Calculated properties

Calculations on O interstitial (O_i) near the interface, o-Hf0.5Zr0.5O2(100) on a-Al2O3 (4.1 Å into the amorphous Al2O3 from interface 1, bonded to 3 Al at charge 0, bonded to 3 Al at charge -2) with hybrid DFT (HSE06) (remark: one site in one model; a metastable level; the defect moves or rebonds away from this site; its depth differs with its charge; this method missed its lab check; includes rebonding) yield a configuration coordinate displacement ΔQ for the 0/-1 transition of 19.9 amu^½ Å.
With r²SCAN+rVV10, we obtain for the reaction C-C + HBr → C-Br + H-C of one molecule with one C-C bond in hydrogenated amorphous carbon (a-C:H, 36 at.% H, C96H54 cell) (at one 1.57 Å bond picked as typical, with the attacked C bonded to 1 H and 3 C, and the leaving C to 4 C at angles of 98°, 104° and 121° to the bond) (remark: the glass is a bond-switching model; the product is barely a minimum) a computed Eg (supercell, Γ, product state) of 2.06 eV.
With DFT (r2SCAN), we obtain for Pt segregant at the O-terminated Rh(111)/SiO2(0001) coincidence interface (SiO2 as α-quartz) (substituting for Rh 3.1 Å from the interface plane, one solute atom per 0.81 nm², matched at 13:4 surface cells, rotated by 13.9°, SiO2 strained by -1.5% and -1.5%) (remark: not checked against measurements; an idealized interface, with no sites tried inside the SiO2) a segregation energy relative to a substitutional site in bulk Rh (negative = favorable segregation) of 0.02 eV.
With r²SCAN+rVV10, we obtain for a loss peak (mostly the O-H stretch of hydrogen-bonded OH bonded to Si; the higher in wavenumber of 2 such) in the infrared difference spectrum (after less before, reacting groups only, field normal to the surface, 20 cm-1 line width) of the step Hf-O-H* + ZnEt2 → Hf-O-ZnEt* + C2H6 (earlier: HfCl4 binds at O-H and loses Cl as HCl, then H2O replaces the grafted group's Cl with OH, releasing HCl (three times)) on low-cristobalite SiO2(101) (single-silanol coverage: 4.9 nm⁻²) (1.6 nm² cell) (remark: such values missed their lab check in r2SCAN+rVV10; the product may have lower forms) a harmonic normal-mode frequency of 3359 cm^-1.
With transition-state theory with Eckart tunneling on PW6B95-D3(BJ)//ωB97X-D3(BJ), we obtain for the gas-phase silylation Ti(N(CH3)2)2Cl2 + Si2H6 → Ti(N(CH3)2)2(SiH3)Cl + SiH3Cl (remark: not checked against measurements) a log₁₀[k∞(100 °C)/(cm³ molec⁻¹ s⁻¹)] of -37.2, a log₁₀[k∞(200 °C)/(cm³ molec⁻¹ s⁻¹)] of -32.8, a log₁₀[k∞(300 °C)/(cm³ molec⁻¹ s⁻¹)] of -29.8 and a log₁₀[k∞(400 °C)/(cm³ molec⁻¹ s⁻¹)] of -27.7.
With DFT (r2SCAN), we obtain for interstitial O near the interface of amorphous HfO2 on amorphous InGaZn4O7 (4.0 Å into the amorphous InGaZn4O7 from interface 2, bonded to 1 O at charge +2, bonded to 4 Zn at charge -2, Fermi level at the VBM of amorphous InGaZn4O7, against O2 molecules) (remark: one site in one model; not checked against measurements) a formation energy (q = 0) of 0.97 eV, a formation energy (q = -1) of 1.86 eV and a formation energy (q = -2) of 2.58 eV.
With rev-vdW-DF2, we obtain for the band of the Hf-O stretch of OH bonded to Hf (mixed with the symmetric Al-O stretch of OH bonded to two Al and Hf; one mode per cell) at the reacting site after the step O-HfCl3* + H2O → O-HfCl2(OH)* + HCl (earlier: HfCl4 binds at O-H and loses Cl as HCl) on surface-hydroxylated α-Al2O3(0001) with bridge-bonded OH at an areal density of 15.3 nm⁻² (1.4 nm² cell) (remark: not checked against measurements; the product may have lower forms; less sure, as it couples to atoms that were held) an integrated IR absorption intensity per cell, polarised along the surface normal of 17 km/mol.
With DFT (r2SCAN), we obtain for a Co atom occupying an Y lattice site (Co_Y) in C-type yttrium oxide (on the Y site with 6 O neighbours at a mean 2.28 Å, net spin 4 μB at charge 0 and 3 μB at charge -1) (remark: such energies were too low in their lab check) an Eem for electron capture at q = 0 (vertical, if radiative) of 1.88 eV and a vertical photoionization energy for electron emission from charge state -1 of 3.85 eV.
With RPBE//rev-vdW-DF2, we obtain for the decomposition of CH3N* into CH2N* and H* over Ni/Si-terminated NiSi(010) (lattice constants ordered b < a < c) (remark: the barrier may be too low, as DFT didn't follow the whole path) an energy barrier for the surface reaction from the adsorbed initial state of 1.40 eV.
With r²SCAN+rVV10, we obtain for an N atom (bonded to 2 C and Hf; N-C 1.40 to 1.46 Å, N-Hf 2.11 Å; one of 3 alike) of intact adsorbed Hf(NEt2)4 on Ru(0001)-(2×2) with 0.25 ML of O in hcp sites (coverage 0.57 per nm²) a height above the topmost non-hydrogen atom of the adsorbate-free surface of 2.3 Å.
With r²SCAN+rVV10 on rescaled r²SCAN geometries, we obtain for the V_N–Br complex in ZrN (zirconium nitride) (space group Fm-3m, No. 225) (Br next to 6 Zr and 12 N, including the vacancy's formation, Br taken from HBr with release of H2, removed N referred to the pure element) (remark: not checked against measurements) a solution energy without ZPE correction of 6.90 eV and a zero-point-corrected dissolution energy (zero-point term from r²SCAN) of 6.92 eV.
With DFT-PBEsol, we obtain for an excess oxygen atom in a-VN (begun with parallel moments, in one cell, at the highest saddle of the easiest endless path, with nearby atoms V 1.85, V 1.94, V 1.98, V 2.13, V 2.17 Å away) (remark: a learned potential made the glass) an imaginary local-mode frequency of O with the host fixed, lowest of three of 62 cm^-1, a second-highest of the three vibrational frequencies of O in the frozen host of 598 cm^-1 and a highest of the three O vibrational frequencies with host atoms fixed of 718 cm^-1.